formula; symmetry; theory; lowest zone-centre optic mode frequency (negative when imaginary) [cm⁻¹]
N5Nb2Ti2Zr; #107; PBEsol; 98.42